Crystal & Symmetry & Method & Average net Bader charge per Mg atom [e] & Average net Bader charge per Rh atom [e] & Average net Bader charge per C atom [e] \\
\hline
MgRh$_3$C & Pm$\bar{3}$m & r²SCAN & 1.62 & -0.28 & -0.78 \\